[MACE-MPA-0 (machine-learned potential)] Zr2Ir3Ni3 (Pmmm, #47): volume per atom = 14.7 Å^3/atom